[transition-state theory on rev-vdW-DF2//r2SCAN+rVV10] clean (100)-oriented TiN surface, reaction RuO4 → RuO3* + O* at a full inhibitor layer of 1,3-dimethylimidazol-2-ylidene (bound by IMe → C5H7N2* + ½ H2; 3.4 per nm²), less one molecule per cell,, 1.78 nm² cell, gas at 10 Pa (remark: not checked against measurements; from a constrained structure, not a true saddle; its electronic state is in doubt; other bonds change too; with estimated vibrations): lg(r_net / s⁻¹) per site, competing pathways excluded, T = 150 °C = 4.3, lg(r_net / s⁻¹) per site, competing pathways excluded, T = 250 °C = 4.3, lg(r_net / s⁻¹) per site, competing pathways excluded, T = 350 °C = 4.2
[B3LYP-D4/C-PCM] the second intermediate in the aqueous cleavage of the Si-O bond of Si(OH)F2-OSiH3 (a cluster model of SiO2) by H2F3⁻, 3 further explicit waters, etchant at 1 mol/L, associative path; at this point: adduct: interatomic distance r(Si-O) for the bond to the departing group = 1.658 angstrom
[HSE06 on r2SCAN geometries] amorphous In-Ga-Zn-O (In:Ga:Zn = 3:1:2), O atom (bonded to 3 In and 1 Ga; 2.81 Å from the defect) at interstitial H (charge -1; as H on metal; nearest metals Zn at 1.6 Å, Zn at 1.7 Å, Ga at 3.1 Å, In at 3.3 Å and In at 3.3 Å) (remark: such values missed their lab check; a learned potential made the glass; usually not the lowest form at this charge): C_Q(¹⁷O) = 3.94 MHz
[ωB97X-D3(BJ)] gaseous SnMeF, name: fluoro(methyl)tin: Hirshfeld charge of the tin atom = 0.49 e, methyl ligand Hirshfeld charge q(Me) = -0.16 e, Hirshfeld charge of the fluorine atom = -0.34 e
[r2SCAN] melt-quenched amorphous InGaZnO4 (quench rate 270 K/ps), O atom (bonded to 1 In, 1 Ga and 1 Zn; 2.59 Å from the defect) at an O vacancy holding one H (charge -1; as H on metal; the missing O was bonded to 1 In, 1 Ga and 2 Zn; nearest metals Ga at 1.9 Å, Zn at 2.1 Å, In at 2.3 Å, Ga at 2.4 Å and Zn at 2.5 Å) (remark: such values missed their lab check; a learned potential made the glass; metals trap two of the electrons, and in HSE06 such forms are almost never as stable as charge +1): C_Q(¹⁷O) = 4.90 MHz, electric field gradient asymmetry parameter = 0.75
[r2SCAN-D4//ωB97X-D3(BJ)] B⁺ + OH⁻ ion-pair channel in electron collisions with gas-phase B(OH) (remark: not checked against measurements): thermochemical threshold at 0 K = 13.78 eV
[LC-ωPBE-D3(BJ)/SMD//B3LYP-D4] aqueous cleavage of the Si-O bond of Si(OH)-O at a corner of the cage Si4O6, whose other corners bear H (a cluster model of SiO2) by HF2⁻, 3 further explicit waters, etchant at 1 mol/L, associative path (remark: this method missed its lab check; the change with temperature is unreliable): log10 of the Eyring rate constant per bond (s⁻¹) at 80 °C and 1 M etchant = 5.6
[RPBE] single H atom adsorbed on Cu(111) (remark: the same calculation in r2SCAN+rVV10 missed its lab check on barriers): hopping barrier along the easiest diffusion direction = 0.124 eV